At the HSE level, trigonal Ba3As2S8 in P-3m1 shows a CBM effective mass of 0.41 m_0.
According to rSCAN, orthorhombic potassium hydrosulfide (KHS) in Pmm2 has a CBM effective mass of 0.48 m_0.
At the rVV10 level, rhombohedral C3I3P3 in R-3c (at 3 GPa) shows a CBM effective mass of 0.51 m_0.
According to DFT-LDA, In3Sc2N5 in C2/m (+3% uniaxial strain along [001]) has a CBM effective mass of 0.17 m_0.
According to rev-vdW-DF2, monoclinic selenium (Se) in C2/c has a CBM effective mass of 0.63 m_0.
According to mBJ, monoclinic H4MnO2Cl2 in C2/m (+3% uniaxial strain along [001], other dimensions held) (remark: not the ground state; doubtful: the differences between the cells may be largely numerical noise or rounding) has a CBM effective mass of 2.99 m_0.
According to r²SCAN, rhombohedral Cd5Zn2S6Se in R3m (-3% uniaxial strain along [0001], other dimensions held) has a CBM effective mass of 0.16 m_0.
At the HSE level, triclinic BaLi2GeSSe3 in P1 shows a CBM effective mass of 0.39 m_0.
At the AK13 level, thortveitite-type indium disilicate (-4.5% biaxial strain in the (010) plane, other dimensions held) shows a CBM effective mass of 0.49 m_0.
At the DFT-LDA level, rhombohedral Sc2InGaO6 in R3 (R3 order with 67% unlike pairs) shows a CBM effective mass of 0.43 m_0.
At the r²SCAN level, monoclinic MgZnO2 in Cm (+1.6% biaxial strain in the (001) plane) shows a CBM effective mass of 0.29 m_0.
At the GGA-PBEsol level, trigonal Ba3SrNb2O9 in P-3m1 (+6.75% shear strain between [0001] and [11-20]) (remark: doubtful) shows a CBM effective mass of 0.77 m_0.